{"compound": "gaseous Ti(NMe2)4(PMe3)", "method": "PBE0-D3(BJ)", "Ti-L bond length (L bound through N) [angstrom]": 1.934, "Ti-L bond length (L bound through P) [angstrom]": 2.839, "IAO atomic charge at the Ti centre [e]": 1.28, "Q_Bader of the central Ti [e]": 2.12}
{"compound": "first intermediate in the aqueous cleavage of the Ti-N bond of Ti(OH)3-NH2 (a cluster model of the oxidised surface of a nitride of Ti) by H2O2 (keeping its O-O bond)", "system": "3 further explicit waters, etchant at 1 mol/L, a path on which the metal first binds the new group; at this point: with the bond whole and a new group other than water on the metal", "method": "B3LYP-D4/C-PCM", "length of the Ti–N bond to the leaving group [angstrom]": 2.240}
{"compound": "gaseous [Ti(NMe2)4]2", "method": "PBE0-D3(BJ)", "Ti-L bond length (L bound through N) [angstrom]": 1.900, "IAO atomic charge at the Ti centre [e]": 1.32, "Q_Bader of the central Ti [e]": 2.12, "M–M distance, where M is the central atom [angstrom]": 5.747}
{"compound": "third transition state in the aqueous cleavage of the Ti-N bond of Ti(OH)3-NHTi(OH)3 (a cluster model of the oxidised surface of a nitride of Ti) by HF2⁻ with NH4⁺", "system": "3 further explicit waters, etchant at 1 mol/L, its parts already together, a path on which the metal first binds the new group; at this point: Ti-N breaks", "method": "B3LYP-D4/C-PCM", "length of the Ti–N bond to the leaving group [angstrom]": 3.447, "unsigned wavenumber of the imaginary mode [cm⁻¹]": 54}
{"compound": "first transition state in the aqueous cleavage of the Ti-N bond of Ti(OOH)(OH)2-NHTi(OH)3 (a cluster model of titanium nitride in peroxide) by H3PO4", "system": "3 further explicit waters, etchant at 1 mol/L, a path on which the metal first binds the new group; at this point: Ti-O forms", "method": "B3LYP-D4/C-PCM", "length of the Ti–N bond to the leaving group [angstrom]": 2.134, "unsigned wavenumber of the imaginary mode [cm⁻¹]": 51, "length of the partially formed Ti-O bond [angstrom]": 2.959, "angle of the bond being formed to the leaving-group bond [°]": 71}
{"compound": "gaseous Ti(NMe2)(OH)⁻", "system": "doublet, anion of: (dimethylamido)(hydroxo)titanium", "method": "ωB97X-D3(BJ)", "Ti–N interatomic distance [angstrom]": 1.969, "Ti–O interatomic distance [angstrom]": 1.864, "N–Ti–O angle [°]": 143}
{"compound": "gaseous Ti(NiPr2)(OMe)3", "method": "PBE0-D3(BJ)", "Ti-L bond length (L bound through N) [angstrom]": 1.883, "r_min(Ti–O), centre to ligand [angstrom]": 1.790, "d_max(Ti-O), center to ligand [angstrom]": 1.801, "IAO atomic charge at the Ti centre [e]": 1.45, "Q_Bader of the central Ti [e]": 2.26}
{"compound": "second intermediate in the aqueous cleavage of the Ti-N bond of Ti(OH)3-NHTi(OH)3 (a cluster model of the oxidised surface of a nitride of Ti) by HO2⁻ (keeping its O-O bond)", "system": "3 further explicit waters, etchant at 1 mol/L, a path on which the metal first binds the new group; at this point: with the bond whole and a new group other than water on the metal", "method": "B3LYP-D4/C-PCM", "length of the Ti–N bond to the leaving group [angstrom]": 2.144}
{"compound": "gaseous Ti(NHtBu)(OMe)3", "method": "PBE0-D3(BJ)", "Ti-L bond length (L bound through N) [angstrom]": 1.889, "r_min(Ti–O), centre to ligand [angstrom]": 1.787, "d_max(Ti-O), center to ligand [angstrom]": 1.798, "IAO atomic charge at the Ti centre [e]": 1.46, "Q_Bader of the central Ti [e]": 2.28}
{"compound": "intermediate in the aqueous cleavage of the Ti-N bond of Ti(OH)3-NHTi(OH)3 (a cluster model of the oxidised surface of a nitride of Ti) by HCl", "system": "3 further explicit waters, etchant at 1 mol/L, its parts already together, a path on which the metal first binds the new group; at this point: with the bond whole and a new group other than water on the metal", "method": "B3LYP-D4/C-PCM", "length of the Ti–N bond to the leaving group [angstrom]": 2.116, "new-bond length d(Ti–Cl) [angstrom]": 2.357, "new bond–leaving group bond angle [°]": 148}
{"compound": "product complex of the gas-phase protolysis Ti(N(CH3)2)3Cp + HCl → Ti(N(CH3)2)2CpCl + HN(CH3)2", "system": "spin multiplicity 1", "method": "ωB97X-D3(BJ)", "Ti-N bond length (bond that breaks during the reaction) [angstrom]": 2.48, "Ti-N Mayer bond order (bond broken by the reaction)": 0.33, "H-Cl bond length (bond that breaks during the reaction) [angstrom]": 2.11, "H-Cl Mayer bond order (bond broken by the reaction)": 0.12, "d(Ti–Cl) for the bond formed by the reaction [angstrom]": 2.51, "Ti-Cl MBO (bond formed on reaction)": 0.86}
{"compound": "gaseous Ti(NEt2)2⁻", "system": "doublet, anion of: bis(diethylamido)titanium", "method": "ωB97X-D3(BJ)", "distance between the central Ti atom and a coordinating N atom [angstrom]": 1.970, "θ(N–Ti–N) [°]": 138}
{"compound": "gas-phase protolysis Ti(N(CH3)2)4 + NH3 → Ti(N(CH3)2)3(NH2) + HN(CH3)2", "method": "ωB97X-D3(BJ)", "Ti–N bond distance (reacting bond, first reactant) [angstrom]": 1.90, "Mayer bond index for the Ti-N bond that reacts in the first reactant": 0.96, "Hirshfeld charge q_Ti in reactant 1 [e]": 0.51, "H–N bond length (reacting bond, second reactant) [angstrom]": 1.01, "second-reactant Mayer bond order for the H–N bond that undergoes reaction": 1.00}
{"compound": "product complex of the gas-phase protolysis Ti(N(CH3)2)4 + CH3OH → Ti(N(CH3)2)3(CH3O) + HN(CH3)2", "system": "spin multiplicity 1", "method": "ωB97X-D3(BJ)", "Ti-N bond length (bond that breaks during the reaction) [angstrom]": 2.42, "Ti-N Mayer bond order (bond broken by the reaction)": 0.27, "H-O bond length (bond that breaks during the reaction) [angstrom]": 2.71, "H-O Mayer bond order (bond broken by the reaction)": 0.00, "d(Ti–O) for the bond formed by the reaction [angstrom]": 1.85, "Ti-O MBO (bond formed on reaction)": 0.93}
{"compound": "gaseous Ti(NEtMe)4", "method": "PBE0-D3(BJ)", "Ti-L bond length (L bound through N) [angstrom]": 1.903, "IAO atomic charge at the Ti centre [e]": 1.32, "Q_Bader of the central Ti [e]": 2.12}
{"compound": "gaseous Ti(NCO)4", "method": "PBE0-D3(BJ)", "Ti-L bond length (L bound through N) [angstrom]": 1.866, "IAO atomic charge at the Ti centre [e]": 1.48, "Q_Bader of the central Ti [e]": 2.31}
{"compound": "vapor-phase conversion of TiF₄ to Ti((CH₃)₃CNH)F₃ by protonolysis with (CH₃)₃CNH₂ (byproduct HF)", "method": "ωB97X-D3(BJ)", "r_Ti–N (new bond in product 1) [angstrom]": 1.84, "Mayer bond order of the first product's new titanium–nitrogen bond": 1.15, "Hirshfeld charge of Ti in the first product [e]": 0.70, "distance between the newly bonded H and F atoms in the second product [angstrom]": 0.93, "Mayer's bond order for the new hydrogen-fluorine bond in the second-listed product": 0.97}
{"compound": "gaseous Ti(NMe2)2⁺", "system": "doublet, cation of: bis(dimethylamido)titanium", "method": "ωB97X-D3(BJ)", "distance between the central Ti atom and a coordinating N atom [angstrom]": 1.837, "θ(N–Ti–N) [°]": 130}
{"compound": "gas-phase protolysis Ti(N(CH3)2)4 + HCl → Ti(N(CH3)2)3Cl + HN(CH3)2", "method": "ωB97X-D3(BJ)", "Ti–N bond distance (reacting bond, first reactant) [angstrom]": 1.90, "Mayer bond index for the Ti-N bond that reacts in the first reactant": 0.96, "Hirshfeld charge q_Ti in reactant 1 [e]": 0.51, "H–Cl bond length (reacting bond, second reactant) [angstrom]": 1.28, "second-reactant Mayer bond order for the H–Cl bond that undergoes reaction": 0.99}
{"compound": "third transition state in the aqueous cleavage of the Ti-N bond of Ti(OOH)(OH)2-NHTi(OH)3 (a cluster model of titanium nitride in peroxide) by HF2⁻", "system": "3 further explicit waters, etchant at 1 mol/L, a path on which the metal first binds the new group; at this point: Ti-N breaks", "method": "B3LYP-D4/C-PCM", "length of the Ti–N bond to the leaving group [angstrom]": 3.316, "unsigned wavenumber of the imaginary mode [cm⁻¹]": 50}
{"compound": "vapor-phase conversion of TiCl₄ to Ti((CH₃)₃CNH)Cl₃ by protonolysis with (CH₃)₃CNH₂ (byproduct HCl)", "method": "ωB97X-D3(BJ)", "r_Ti–N (new bond in product 1) [angstrom]": 1.82, "Mayer bond order of the first product's new titanium–nitrogen bond": 1.28, "Hirshfeld charge of Ti in the first product [e]": 0.44, "distance between the newly bonded H and Cl atoms in the second product [angstrom]": 1.28, "Mayer's bond order for the new hydrogen-chlorine bond in the second-listed product": 0.99}
{"compound": "the intermediate in the aqueous cleavage of the Ti-N bond of TiF3-NH2 (a cluster model of the oxidised surface of a nitride of Ti) by F⁻", "system": "3 further explicit waters, etchant at 1 mol/L, a path on which the metal first binds the new group; at this point: with the bond whole and a new group other than water on the metal", "method": "B3LYP-D4/C-PCM", "length of the Ti–N bond to the leaving group [angstrom]": 2.308, "new-bond length d(Ti–O) [angstrom]": 1.825, "new bond–leaving group bond angle [°]": 177}
{"compound": "the fourth transition state in the aqueous cleavage of the Ti-N bond of Ti(OH)3-NHTi(OH)3 (a cluster model of the oxidised surface of a nitride of Ti) by H2O2 (keeping its O-O bond)", "system": "3 further explicit waters, etchant at 1 mol/L, a path on which the metal first binds the new group; at this point: Ti-N breaks", "method": "B3LYP-D4/C-PCM", "length of the Ti–N bond to the leaving group [angstrom]": 3.016, "unsigned wavenumber of the imaginary mode [cm⁻¹]": 67}
{"compound": "the second transition state in the aqueous cleavage of the Ti-N bond of Ti(OH)3-NHTi(OH)3 (a cluster model of the oxidised surface of a nitride of Ti) by two HF", "system": "3 further explicit waters, etchant at 1 mol/L, its parts already together, a path on which the metal first binds the new group; at this point: Ti-F forms", "method": "B3LYP-D4/C-PCM", "length of the Ti–N bond to the leaving group [angstrom]": 2.116, "unsigned wavenumber of the imaginary mode [cm⁻¹]": 87, "length of the partially formed Ti-F bond [angstrom]": 2.829, "angle of the bond being formed to the leaving-group bond [°]": 88}
{"compound": "first intermediate in the aqueous cleavage of the Ti-N bond of Ti(OH)3-NHTi(OH)3 (a cluster model of the oxidised surface of a nitride of Ti) by oxalic acid", "system": "3 further explicit waters, etchant at 1 mol/L, a path on which the metal first binds the new group; at this point: with the bond whole and a new group other than water on the metal", "method": "B3LYP-D4/C-PCM", "length of the Ti–N bond to the leaving group [angstrom]": 2.169}
{"compound": "first transition state in the aqueous cleavage of the Ti-N bond of Ti(OOH)(OH)2-NHTi(OH)3 (a cluster model of titanium nitride in peroxide) by F⁻", "system": "3 further explicit waters, etchant at 1 mol/L, a path on which the metal first binds the new group; at this point: Ti-F forms", "method": "B3LYP-D4/C-PCM", "length of the Ti–N bond to the leaving group [angstrom]": 2.185, "unsigned wavenumber of the imaginary mode [cm⁻¹]": 94, "length of the partially formed Ti-F bond [angstrom]": 2.845, "angle of the bond being formed to the leaving-group bond [°]": 90}
{"compound": "first intermediate in the aqueous cleavage of the Ti-N bond of Ti(OH)3-NHTi(OH)3 (a cluster model of the oxidised surface of a nitride of Ti) by Cl⁻", "system": "3 further explicit waters, etchant at 1 mol/L, a path on which the metal first binds the new group; at this point: with the bond whole and a new group other than water on the metal", "method": "B3LYP-D4/C-PCM", "length of the Ti–N bond to the leaving group [angstrom]": 1.930, "new-bond length d(Ti–Cl) [angstrom]": 2.702, "new bond–leaving group bond angle [°]": 86}
{"compound": "aqueous Ti(OH)3-NH2", "system": "before any attack on the bond shown by the dash, its lowest tautomer has a proton moved", "method": "B3LYP-D4/C-PCM", "length of the Ti–N bond to the leaving group [angstrom]": 2.144}
{"compound": "gaseous Ti(NMe2)(OH)3", "method": "PBE0-D3(BJ)", "Ti-L bond length (L bound through N) [angstrom]": 1.874, "Ti-L bond length (L bound through O) [angstrom]": 1.816, "IAO atomic charge at the Ti centre [e]": 1.51, "Q_Bader of the central Ti [e]": 2.29}
{"compound": "gaseous Ti(NH2)2⁻", "system": "doublet, anion of: diamidotitanium", "method": "ωB97X-D3(BJ)", "distance between the central Ti atom and a coordinating N atom [angstrom]": 1.955, "θ(N–Ti–N) [°]": 138}
{"compound": "second transition state in the aqueous cleavage of the Ti-N bond of Ti(OH)3-NH2 (a cluster model of the oxidised surface of a nitride of Ti) by H3PO4", "system": "3 further explicit waters, etchant at 1 mol/L, a path on which the metal first binds the new group; at this point: Ti-O forms", "method": "B3LYP-D4/C-PCM", "length of the Ti–N bond to the leaving group [angstrom]": 2.184, "unsigned wavenumber of the imaginary mode [cm⁻¹]": 95, "length of the partially formed Ti-O bond [angstrom]": 2.878, "angle of the bond being formed to the leaving-group bond [°]": 85}
{"compound": "intermediate in the aqueous cleavage of the Ti-N bond of Ti(OH)3-NHTi(OH)3 (a cluster model of the oxidised surface of a nitride of Ti) by acetic acid", "system": "3 further explicit waters, etchant at 1 mol/L, a path on which the metal first binds the new group; at this point: with the bond whole and a new group other than water on the metal", "method": "B3LYP-D4/C-PCM", "length of the Ti–N bond to the leaving group [angstrom]": 2.161}